First-principles data

According to HSE, phosphorus substituting for oxygen (PO) in Al2MgO4 spinel (remark: a further charge may be stable; not checked against measurements) has an upper limit of the stable charge-state range of 3 e and a lowest charge state that is stable of -1 e.
At the r²SCAN with HSE06 band edges level, manganese substituting for aluminum (MnAl) in Al3N4Y (space group Cm) (alloy with ordered site occupancy, 2a crystallographic site with 4 adjacent nitrogen atoms, 1.95 Å away on average) (remark: a further charge may be stable; this method missed its lab check) shows an upper limit of the stable charge-state range of 3 e and a lowest charge state that is stable of -1 e.
According to DD-RSH-CAM, B on Ga's site in wurtzite GaN (space group P63mc) has an upper limit of the stable charge-state range of 1 e and a lowest charge state that is stable of 0.00 e.
At the r²SCAN+rVV10 with HSE06 band edges level, Re on Hf's site in 1T-HfS2 (space group P-3m1) (remark: a charge may not be stable) shows an upper limit of the stable charge-state range of 2 e and a lowest charge state that is stable of -3 e.
According to r²SCAN with HSE06 band edges, iridium substituting for magnesium (IrMg) in ordered Mg0.25Zn0.75Se (space group P-43m) (alloy with an ordered atomic arrangement) (remark: a charge may not be stable) has an upper limit of the stable charge-state range of 3 e.
According to r²SCAN with HSE06 band edges, cobalt substituting for aluminum (CoAl) in ordered Ga0.875Al0.125As (space group F-43m) (alloy with an ordered atomic arrangement) (remark: this method missed its lab check) has an upper limit of the stable charge-state range of 0.00 e and a lowest charge state that is stable of -1 e.
According to r²SCAN with HSE06 band edges, phosphorus at an interstitial site (P_i) in zircon-type O4SiZr (remark: a lower state may be missing; the guest may have taken a host atom's site) has an upper limit of the stable charge-state range of 5 e.
At the DD-RSH-CAM level, selenium substituting for fluorine (SeF) in trigonal FOY (remark: a further charge may be stable; this method missed its lab check) shows an upper limit of the stable charge-state range of 5 e and a lowest charge state that is stable of -1 e.
At the DD-RSH-CAM level, silicon at an interstitial site (Si_i) in B1 PbSe (remark: a further charge may be stable; a lower state may be missing; this method missed its lab check) shows an upper limit of the stable charge-state range of 4 e and a lowest charge state that is stable of 0.00 e.
At the HSE level, strontium substituting for tantalum (SrTa) in ferroelectric LiO3Ta (space group R3c) shows an upper limit of the stable charge-state range of 3 e and a lowest charge state that is stable of -3 e.
At the r²SCAN with HSE06 band edges level, S on As's site in luzonite Ga3AlAs4 (space group P-43m) (an ordered alloy) (remark: this method missed its lab check) shows an upper limit of the stable charge-state range of 1 e and a lowest charge state that is stable of 0.00 e.
According to HSE, sodium substituting for aluminum (NaAl) in ordered In0.25Al0.75As (space group P-43m) (alloy with an ordered atomic arrangement) has an upper limit of the stable charge-state range of 0.00 e and a lowest charge state that is stable of -2 e.
At the HSE level, bromine substituting for phosphorus (BrP) in ordered InAs0.25P0.75 (space group P-43m) (alloy with an ordered atomic arrangement) shows an upper limit of the stable charge-state range of 2 e and a lowest charge state that is stable of 0.00 e.
At the HSE level, aluminum at an interstitial site (Al_i) in As2Se3 (space group C2/m) (remark: a charge may not be stable; a lower state may be missing; this method missed its lab check) shows an upper limit of the stable charge-state range of 3 e.
According to HSE, cadmium substituting for germanium (CdGe) in α-quartz GeO2 (remark: the carriers may be the host's own; a charge may not be stable) has an upper limit of the stable charge-state range of 4 e.
At the HSE level, La on Zn's site in Zn4SeS3 (space group P-43m) (an ordered alloy) (remark: this method missed its lab check) shows an upper limit of the stable charge-state range of 1 e and a lowest charge state that is stable of 0.00 e.
According to DD-RSH-CAM, chromium substituting for dysprosium (CrDy) in bixbyite Dy2O3 (lattice site of multiplicity 8 and Wyckoff letter a, bonded to 6 O, bond lengths averaging 2.28 Å) (remark: a charge may not be stable; the carriers may be the host's own; this method missed its lab check) has an upper limit of the stable charge-state range of 3 e.
According to DD-RSH-CAM, Be on Al's site in Al4Sb3As (space group P-43m) (an ordered alloy) (remark: this method missed its lab check) has an upper limit of the stable charge-state range of 0.00 e and a lowest charge state that is stable of -1 e.
At the HSE level, beryllium substituting for silicon (BeSi) in CN4Si2 (space group Aea2) shows an upper limit of the stable charge-state range of 1 e and a lowest charge state that is stable of -2 e.
At the r²SCAN+rVV10 with HSE06 band edges level, selenium substituting for antimony (SeSb) in zinc-blende GaSb (space group F-43m) (remark: a further charge may be stable; this method missed its lab check) shows an upper limit of the stable charge-state range of 1 e and a lowest charge state that is stable of 0.00 e.
At the HSE level, Hf on Al's site in GaAl3P4 (space group P-43m) (an ordered alloy) (remark: a further charge may be stable; this method missed its lab check) shows an upper limit of the stable charge-state range of 1 e and a lowest charge state that is stable of 0.00 e.
According to r²SCAN+rVV10 with HSE06 band edges, aluminum at an interstitial site (Al_i) in ordered GeSe0.25S0.75 (space group P-1) (alloy with an ordered atomic arrangement) (remark: a further charge may be stable; a lower state may be missing) has an upper limit of the stable charge-state range of 3 e and a lowest charge state that is stable of 0.00 e.
At the r²SCAN with HSE06 band edges level, lithium at an interstitial site (Li_i) in B20 RuSi (remark: a lower state may be missing; a further charge may be stable; this method missed its lab check) shows an upper limit of the stable charge-state range of 1 e and a lowest charge state that is stable of 0.00 e.
At the DD-RSH-CAM level, indium substituting for aluminum (InAl) in rhombohedral AlLaO3 (remark: a charge may not be stable; a further charge may be stable) shows an upper limit of the stable charge-state range of 1 e.
According to HSE, cerium substituting for titanium (CeTi) in anatase O2Ti (remark: a charge may not be stable; the carriers may be the host's own; a further charge may be stable; not checked against measurements) has an upper limit of the stable charge-state range of 3 e.
At the r²SCAN+rVV10 with HSE06 band edges level, gold substituting for bismuth (AuBi) in rhombohedral Bi2Se3 (remark: a charge may not be stable; this method missed its lab check) shows an upper limit of the stable charge-state range of 2 e.
According to DD-RSH-CAM, potassium substituting for aluminum (KAl) in ordered Ga0.5Al0.5Sb (space group P-4m2) (alloy with an ordered atomic arrangement) (remark: a further charge may be stable) has an upper limit of the stable charge-state range of 0.00 e and a lowest charge state that is stable of -2 e.
At the DD-RSH-CAM level, boron substituting for arsenic (BAs) in ordered AlSb0.5As0.5 (space group P-4m2) (alloy with an ordered atomic arrangement) (remark: a further charge may be stable) shows an upper limit of the stable charge-state range of 0.00 e and a lowest charge state that is stable of -2 e.
At the HSE level, manganese at an interstitial site (Mn_i) in Aurivillius-phase Bi2O9SrTa2 (space group Cmc2_1) (remark: a lower state may be missing; the carriers may be the host's own; a charge may not be stable; a further charge may be stable; this method missed its lab check) shows an upper limit of the stable charge-state range of 7 e.
According to DD-RSH-CAM, antimony substituting for phosphorus (SbP) in ordered In0.25Al0.75P (space group P-43m) (alloy with an ordered atomic arrangement) has an upper limit of the stable charge-state range of 1 e and a lowest charge state that is stable of 0.00 e.
According to HSE, silicon substituting for zinc (SiZn) in ordered Mg0.5Zn0.5Se (space group P-4m2) (alloy with an ordered atomic arrangement) (remark: a further charge may be stable) has an upper limit of the stable charge-state range of 2 e and a lowest charge state that is stable of 0.00 e.
According to r²SCAN with HSE06 band edges, rhodium substituting for lead (RhPb) in O6Pb2TiZr (space group R3m) (lattice site of multiplicity 3 and Wyckoff letter a, bonded to 9 O, bond lengths averaging 2.77 Å) (remark: a further charge may be stable) has an upper limit of the stable charge-state range of 4 e and a lowest charge state that is stable of -1 e.